Calculated properties

FeSb3(PO4)6 (space group R3) by r2SCAN+U -> Pugh ratio (K/G) 1.36, vl 6.01 km s⁻¹, S-wave velocity VS 3.66 km s⁻¹, vm 4.05 km s⁻¹, θD 511 K, minimal lattice thermal conductivity (k_min) 1.3 W/m-K